DFT results

With transition-state theory on HSE06-D3(BJ)//r2SCAN+rVV10, we obtain for the etch step (*O)2SiF2 + CF2(g) → (*O)SiF2-CF2-*O (CF2 inserting into the Si-O back bond; once the site has reacted with 1 HF) on a-SiO2 surface at a coverage of 4.1 F nm⁻² (1.45 nm² cell, site where one silicon atom initially has bonds of 1.56 and 1.57 Å to fluorine and 1.60 and 1.60 Å to oxygen and loses the 1.60 Å bond) (remark: r2SCAN+rVV10 missed its lab check on barriers; one patch of a glass that a learned potential made; one site of one small amorphous model; the surface is metastable, as it has a lower form) a log10 of the forward rate per vacant site (s⁻¹) from the gas at a reactant partial pressure of 1 Torr and 25 °C of -6.9, a log10 of the forward rate per vacant site (s⁻¹) from the gas at a reactant partial pressure of 1 Torr and 250 °C of -3.6, a log10 of the forward rate per vacant site (s⁻¹) from the gas at a reactant partial pressure of 1 Torr and 600 °C of -1.6, a log10 of the rate constant in s⁻¹ for passage from the adsorbed state through the TS at 25 °C of 0.1 and a log10 of the rate constant in s⁻¹ for passage from the adsorbed state through the TS at 250 °C of 4.5.